First-principles data

Cs3AuPbGe3 in Pmm2 | PET-OMat, on slabs that it relaxed and DFT didn't | weighted surface energy of the Wulff shape (slabs relaxed by MLIP only): 0.15 J/m^2 | A_hkl/A_total of the dominant {hkl} form in the Wulff construction (MLIP-only slab relaxation): 52 % | flatness of the Wulff construction from ML-relaxed slabs without DFT relaxation: 1.43 | elongation of the equilibrium crystal shape from slabs relaxed only with a machine-learning interatomic potential: 1.31 | Wulff shape sphericity from slabs relaxed only with a machine-learned potential: 0.88
Ba4Gd2Co2O11 in C2 | PET-OMat, on slabs that it relaxed and DFT didn't | weighted surface energy of the Wulff shape (slabs relaxed by MLIP only): 0.70 J/m^2 | A_hkl/A_total of the dominant {hkl} form in the Wulff construction (MLIP-only slab relaxation): 20 % | flatness of the Wulff construction from ML-relaxed slabs without DFT relaxation: 1.08 | elongation of the equilibrium crystal shape from slabs relaxed only with a machine-learning interatomic potential: 1.04 | Wulff shape sphericity from slabs relaxed only with a machine-learned potential: 0.94